Crystal & Case & Theory & Remark & Result \\
\hline
non-crystalline Zr$_{2}$Al$_{2}$O$_{7}$ & reaction Zr-O + H2 → Zr-H + H-O of one molecule with one Zr-O bond, reaction at one typical 2.17 Å bond, where the attacked Zr has 7 O ligands and the departing O binds 1 Al and 2 Zr at 97° and 107° to that bond & r²SCAN+rVV10 & a learned potential made the glass; other bonds change too; the attacked bond doesn't fully break & ΔZPE of reaction (vs. free molecule + bare glass) 0.24 eV \\
Si(100)-2×1 with the dangling bond of every dimer atom saturated by one Cl & etch step (*Si)2(*SiCl)SiCl + HCl(g) → (*Si)2SiCl2 + *SiHCl (HCl breaking the Si-Si dimer bond; doped with As; As in place of a subsurface Si, two bonds from the site), periodic slab with a lateral area of 1.18 nm² & r²SCAN+rVV10 & a state is metallic, and so sensitive to the k-mesh; for very heavy doping, and the dopant's effect is uncertain by about 0.1 eV & ZPE(product) − ZPE(separated reactants) 0.07 eV \\
clean Al(111) & reaction O2 → O* + O* (dissociative adsorption), 1.10 nm² slab cell & r²SCAN+rVV10 & - & ZPE contribution to the overall reaction energy, from the separated reactants to the product 0.08 eV \\
Ge(111), with one H on each top Ge atom & etch step H(g) → H (on the site's own Ge), with the surface's Ge-Ge (the named bond) parted (the first reaction of H• near the Ge-Ge back bond of (*Ge)2GeH2; once the site has reacted with 1 H2), 1.25 nm² cell & r²SCAN+rVV10 & - & ZPE(product) − ZPE(separated reactants) 0.19 eV \\
non-crystalline SrTiO$_{3}$ & reaction Ti-O + HF → Ti-F + H-O of one molecule with one Ti-O bond, one scissile bond (1.79 Å, chosen for a low TS), attacked Ti center bound to 5 O, leaving-group O to 2 Ti and 1 Sr at 106° and 157° to the scissile bond & r²SCAN+rVV10 & a learned potential made the glass; other bonds change too; the molecule falls apart with no barrier; the attacked bond doesn't fully break & ΔZPE of reaction (vs. free molecule + bare glass) 0.10 eV \\
clean Nb(110) & reaction TiCl4 → TiCl3* + Cl* (dissociative adsorption), 1.23 nm² slab cell & r²SCAN+rVV10 & a structure isn't fully relaxed & ZPE contribution to the overall reaction energy, from the separated reactants to the product 0.02 eV \\
non-crystalline LaAlO$_{3}$ & reaction Al-O + HF → Al-F + H-O of one molecule with one Al-O bond, single site picked for low TS energy, d(Al–O) = 1.78 Å, attacked Al coordination 4 O, leaving O coordination 3 Al + 1 La, angles to the bond at that O = 91°, 92°, 175° & r²SCAN+rVV10 & a learned potential made the glass; other bonds change too; the molecule falls apart with no barrier; the attacked bond doesn't fully break & ΔZPE of reaction (vs. free molecule + bare glass) 0.12 eV \\
Re(0001) with 1.0 O/nm² on the terrace & etch step *Re + *O → ReO(g) (the Re is an adatom, and takes O from the terrace), lateral cell area of 1.05 nm² & r²SCAN+rVV10 & the open-shell product is less sure & zero-point energy correction to the reaction energy, products separated -0.06 eV \\
adsorbate-free hexagonal La$_{2}$O$_{3}$(0001) & etch step *OH + *OH → *O + H2O(g) (H2O forming from OH and a neighbouring OH; once the site has reacted with 2 HF), periodic slab with a lateral area of 1.20 nm² & r²SCAN+rVV10 & other bonds change too; the initial surface may have a lower form & zero-point energy correction to ΔE$_{rxn}$, products separated -0.05 eV \\
non-crystalline ZnSnO$_{3}$ & reaction Zn-O + HF → Zn-F + H-O of one molecule with one Zn-O bond, reaction at one typical 2.09 Å bond, where the attacked Zn has 5 O ligands and the departing O binds 2 Sn and 1 Zn at 97° and 122° to that bond & r²SCAN+rVV10 & a learned potential made the glass; other bonds change too; the molecule falls apart with no barrier; the attacked bond doesn't fully break; includes a lasting rearrangement of the glass & ΔZPE of reaction (vs. free molecule + bare glass) 0.12 eV \\
hydroxylated α-cristobalite SiO$_{2}$(101) with 4.9 single silanols per nm² & reaction O-TaCl4* + AlHMe2 → O-TaHCl3* + AlMe2Cl (ligand swap with a co-reactant; following O-H* + TaCl5 → O-TaCl4* + HCl; the grafted Ta is bonded to one O and one OH of the surface), 1.63 nm² slab cell & r²SCAN+rVV10 & - & change in zero-point energy from the separated reactants to the separated products 0.05 eV \\